Q: What does PBE+D3(BJ) give for orthorhombic AgH2AlCO5 (Imma, No. 74) (remark: doubtful)?
A: The hole mass (harmonic mean over directions) is 2.051 m_e.

Q: What does DFT-r2SCAN give for cubic Pt3Cd (Pm-3m, No. 221)?
A: The volume is 16 Å³/atom.